DFT results

| compound | space group | system | method | remark | result |
|---|---|---|---|---|---|
| TiPtMnO₆ | P-31c, #163 | - | r2SCAN with spin–orbit coupling | - | orbital moment of Mn for c-axis magnetisation 0.003 μ_B; m_orb(Mn) for M ∥ [1 −1 0] 0.011 μ_B |
| Ba3(BO3)P | P63/mmc | P on O's site, in the growth that favours it most | r2SCAN with HSE06 band edges | further charges may be stable | E_f(q = +2, E_F = E_VBM) 1.07 eV; E_f(q = -1, E_F = E_VBM) 2.88 eV |
| Zn₃PtZr₄ | Pmm2, #25 | - | r2SCAN meta-GGA | - | platinum electric field gradient (V_zz) 26.8 ×10²¹ V/m²; η of the EFG at Pt 0.16 |
| Ba2Pt6BSb | R-3m | - | r2SCAN meta-GGA | - | boron electric field gradient (V_zz) 0.31 ×10²¹ V/m²; B NQCC (absolute value) 0.303 MHz; highest-frequency B NQR line 0.152 MHz |